Computed values

According to optB88-vdW, Y3Ag2In (space group P4/mmm) has a D(E) averaged from about 0.2 eV below to about 0.2 eV above E_F of 0.820 states/eV per atom.
At the MGGAC level, InAlPSb (space group Pmc21) (remark: doubtful) shows a m_e* of 0.28 mₑ.